{"formula": "hydroxylated MgO(111) surface with 13.1 bridging OH groups per nm²", "case": "Mg atom (in C5H5MgO3; bonded to C, and to 3 O of the surface) of the adsorbed product of the step O-Mg(C5H5)* + O3 → O-Mg(C5H5O3)* (earlier: MgCp2 binds at O-H and loses Cp as CpH), surface coverage 1.09 nm⁻²", "xc": "PBEsol ΔSCF on r2SCAN+rVV10 geometries", "remark": "its lab check passed, but had no case like this; its calibration, in a metal, may not carry over; the product may have lower forms", "core-level Mg 2p3/2 binding energy (from the vacuum level of the adsorbate-free surface, calibrated to one measured line) [eV]": 52.05}